First-principles data

LDA run on C16H24I4CuN2 (C2, No. 5) (remark: doubtful) finished: hole mass (harmonic mean over directions) = 4.475 m_e
r²SCAN run on FeGaY (P4/nmm, No. 129), -1% biaxial strain parallel to (110) finished: volume = 18.5 Å³ per atom
r2SCAN-L run on Cs2Zn3Cd5P2As4 (Fmm2) finished: calculated smallest direct gap = 0.424 eV
PET-OMat-S (machine-learned potential) run on Al2Co2NiTi (Amm2, No. 38) finished: volume = 12.3 Å³ per atom
HISS+SOC run on BaSrRu2Rh4In8 (P2/m) finished: calculated band gap = 0.00 eV
rVV10 run on C5H4N2O3Se2 (P-1, No. 2) (remark: doubtful) finished: hole mass (harmonic mean over directions) = 2.368 m_e
HSE06 run on Nb4Zr (C2/m, No. 12) finished: volume = 18.8 Å³ per atom
HSE06 run on CGaV2 MAX phase, [1-100] axis strained uniaxially by -0.5% finished: density of states within about 0.2 eV of the Fermi level = 0.432 states/eV per atom